DFT results

Q: What does r²SCAN+rVV10 give for amorphous Zn52Ga28W20 oxide (remark: a learned potential made the glass)?
A: The mass density (ρ) is 5.701 g/cm3, the elastic modulus (E) is 71.3 GPa, the mean cationic coordination number ⟨CN⟩ is 4.47, the average bond length is 1.922 Å and the formation energy relative to the pure elements is -1.90 eV/atom.

Task: estimate the r²SCAN+rVV10 result for melt-quenched amorphous Si₃₃.₈B₅.₁Al₃.₄O₁₂.₇N₄₅ (remark: a learned potential made the glass).
Answer: mass density (ρ) 2.903 g/cm3, elastic modulus (E) 213 GPa, mean cationic coordination number ⟨CN⟩ 3.89, average bond length 1.709 Å and formation energy relative to the pure elements -1.42 eV/atom

Task: estimate the r²SCAN with HSE06's shift result for melt-quenched amorphous B₁₃.₃Y₁₁.₇Si₇.₄Al₆.₇O₅₇.₈N₃ (remark: a learned potential made the glass).
Answer: theoretical E_g (Tauc) 6.23 eV and refractive index at 633 nm 1.730

Task: estimate the r²SCAN with HSE06's shift result for melt-quenched amorphous Al-Mg-Si-O (cation ratio Al:Mg:Si = 56:24:20) (remark: a learned potential made the glass).
Answer: theoretical E_g (Tauc) 5.47 eV and refractive index at 633 nm 1.639

Task: estimate the r²SCAN result for melt-quenched amorphous Zn-Si-W-Ge-O (cation ratio Zn:Si:W:Ge = 50:25:20:5) (remark: a learned potential made the glass).
Answer: static dielectric constant 9.64

Task: estimate the r²SCAN with HSE06's shift result for melt-quenched amorphous germanium-silicon-antimony-sulfur (16 at.% Ge, 10 at.% Si, 44 at.% Sb and 30 at.% S) (remark: a learned potential made the glass; this method failed a lab check: Tauc gap, between like materials).
Answer: theoretical E_g (Tauc) 0.495 eV

Task: estimate the r²SCAN result for amorphous Si50K29P21 oxide (remark: a learned potential made the glass).
Answer: static dielectric constant 5.28

Task: estimate the r²SCAN+rVV10 result for amorphous P15Ge5Te45S35 (remark: a learned potential made the glass).
Answer: mass density (ρ) 4.163 g/cm3, elastic modulus (E) 17.2 GPa, mean coordination number 2.33, average bond length 2.442 Å and formation energy relative to the pure elements -0.0126 eV/atom

Task: estimate the r²SCAN+rVV10 result for melt-quenched amorphous germanium-silicon-selenium (33 at.% Ge, 17 at.% Si and 50 at.% Se) (remark: a learned potential made the glass).
Answer: mass density (ρ) 4.187 g/cm3, elastic modulus (E) 29.8 GPa, mean coordination number 2.99, average bond length 2.412 Å and formation energy relative to the pure elements -0.187 eV/atom

Task: estimate the a learned potential result for melt-quenched amorphous Si₂₃.₈Al₁₆.₂O₃₆N₂₄.
Answer: mass density (ρ) 2.778 g/cm3, number density of atoms 82.91 atoms/nm³ and mean cationic coordination number 4.103

Q: What does r²SCAN+rVV10 give for melt-quenched amorphous AsSbSe₃ (remark: a learned potential made the glass)?
A: The mass density (ρ) is 4.850 g/cm3, the elastic modulus (E) is 17.5 GPa, the mean coordination number is 2.47, the average bond length is 2.538 Å and the formation energy relative to the pure elements is -0.109 eV/atom.

Q: What does r²SCAN with HSE06's shift give for melt-quenched amorphous Bi-Pb-O (cation ratio Bi:Pb = 66:34) (remark: a learned potential made the glass)?
A: The theoretical E_g (Tauc) is 2.83 eV and the refractive index at 633 nm is 2.329.